Crystal	Theory	Interfacial work of separation [J m⁻²]	Shortest interatomic distance across the interface [angstrom]	Dipole-induced potential shift at the interface [eV]
I4/mcm BaTe2(112) on Fm-3m RbCl(100)	r2SCAN+rVV10	0.30	3.37	0.99